compound & space group & functional & magnetic moment [μ_B/atom] \\
\hline
HfVO4 & P2/c & r²SCAN+U & 0.00 \\
Zn5In2S8 & I-4m2 & r²SCAN & 0.00 \\
La3Te2S & P-3m1 & r²SCAN & 0.00 \\
InTaO4 & Cmcm & r²SCAN & 0.00 \\